Simulation summary

monoclinic Ga2O3, S(O)–Fe(Ga), lowest-energy structure taken separately for each charge / r²SCAN (remark: the supercell may bias an open shell's anisotropy; not checked against measurements) / biaxial strain coefficient of the formation energy, (001) plane, tensile strain positive, charge state q = 0: -133 meV/% / strain derivative of the defect formation energy under uniaxial tension along [100], charge state 0: -12 meV/%
a shorted capacitor of polar (Pca21) Hf0.5Zr0.5O2 (001) between O-ended IrO2(100) electrodes, 8 cation planes thick, ordered alloy, rutile IrO2 strained to fit the film, abrupt single-domain model, polarization counted from cubic fluorite, with 1 O removed for each outermost cation at its top interface, polarized away from the top interface / TASK on r2SCAN+rVV10 geometries (remark: not checked against measurements; an electrode reconstructed; the reference film became distorted at an interface) / top-interface n-type SBH change from its stoichiometric value: -1.37 eV
freestanding ZrO2 membrane with (100) faces and 6 cation layers, derived from the polar oIII polymorph (Pca2_1), Ps ∥ c, 1×2 supercell, clean faces, 1 Sn-for-Zr substitution(s) per 51 Å², located in the surface cation layer / PBEsol on r2SCAN+rVV10 geometries (remark: the same calculation in r2SCAN+rVV10 missed its lab check; the doped film is only metastable; the doped film is only metastable with the dopants in the middle) / segregation energy from the film's middle (negative if favorable): -0.324 eV per Sn
amorphous phase of In-Ga-Zn-O with 3:2:1 cation stoichiometry, O atom (bonded to 2 In and 1 Ga at 2.00 to 2.18 Å), no defects, quench #8 / r²SCAN (remark: such values missed their lab check; a learned potential made the glass) / ¹⁷O quadrupolar coupling constant C_Q: 4.93 MHz / quadrupolar asymmetry parameter η_Q: 0.70
amorphous phase of In-Ga-Zn-O with 5:1:3 cation stoichiometry, In atom (bonded to 5 O; 3.36 Å from the defect) at an O vacancy with one H 2.5 Å away (charge -1; as H on metal; the missing O was bonded to 3 In and 1 Zn; the metals nearest to the vacant site are In at 1.6 Å, In at 1.8 Å, Zn at 2.7 Å, In at 2.7 Å and In at 3.3 Å) / HSE06 on r2SCAN geometries (remark: such values missed their lab check, which had only other elements; a learned potential made the glass; metals trap two of the electrons, and in HSE06 such forms are almost never as stable as charge +1) / quadrupole coupling constant C_Q of ¹¹⁵In: -196 MHz
the aqueous oxidation of the Si-H bond of Si(GeH3)3-H (a cluster model of SiGe) by H2O2 with HF, 3 further explicit waters, etchant at 1 mol/L, its parts already together, one-step oxidation / B3LYP-D4/C-PCM (remark: this method missed its lab check) / free energy rise between the two structures that determine the ωB97M-V barrier (25 °C): 133.2 kJ mol⁻¹
amorphous In-Ga oxide (In:Ga = 2:1), In atom (bonded to 5 O at 2.04 to 2.23 Å), defect-free, quenched sample 8 / r²SCAN (remark: such values missed their lab check, which had only other elements; a learned potential made the glass) / quadrupole coupling constant C_Q of ¹¹⁵In: 301 MHz / quadrupolar asymmetry parameter η_Q: 0.83
GaN, Be(i)–Mg(Ga), charge +1, atom: Be with 3 N at 1.66 to 1.71 Å, 1 Mg at 2.26 Å and 4 Ga at 2.26 to 2.60 Å, part of the defect / r2SCAN ΔSCF (remark: such values missed their lab check, which had only other elements) / Be 1s BE shift referenced to the beryllium-on-gallium defect with charge -1: 2.13 eV
Si, S(Si)–N(Si), charge 0, spin 1/2, about C3v symmetry, nucleus: Si with 1 N at 1.83 Å and 3 Si at 2.36 to 2.42 Å, 4.58 Å from the atom with the most spin, mean of 3 alike / HSE06 (remark: the cell is far too small for this state; sensitive to the k-mesh) / Voronoi spin population of the atom: 0.019 electrons / integrated s spin density inside the atomic PAW sphere: 0.001 electrons / l = 1 component of the spin population in the atom's PAW sphere: 0.003 electrons / atomic d spin population ρ_d (PAW sphere): 0.001 electrons
amorphous HfO2 with an unpassivated surface, ligand transfer O* + MoF6 → O-MoF5* + F*, which hands F to a top Hf atom (originally bonded to 5 O), A = 1.19 nm² per surface cell / r2SCAN+rVV10 (remark: one patch of a glass that a learned potential made; the saddle may be that of another motion) / zero-point correction to the activation barrier from the adsorbed state: -0.01 eV / ZPE correction to E_TS (referenced to separated reactants): 0.04 eV
Ge_Zn-doped Zn2SnO4 (P4122) at 3.12% Zn-site occupancy, 7.7×10²⁰ cm⁻³, uncharged dopants in a regular array, each next to 6 oxygen atoms, r2SCAN lattice as before doping, point symmetry 2 at the dopant, SOC ignored / LAK on r2SCAN geometries (remark: not checked against measurements; another form is close in energy, and other methods may prefer it) / rms electron–defect scattering matrix element of the dopant multiplied by supercell volume Ω, for q = 0.63 Å⁻¹ at 1.11 eV from the conduction band edge: 120 eV Å³
gas-phase fragmentation SiCl3(hmds) → SiCl3 + hmds, hmds: bis(trimethylsilyl)amido / ωB97M-V//ωB97X-D3(BJ) (remark: not checked against measurements) / dissociation energy at 0 K: 4.91 eV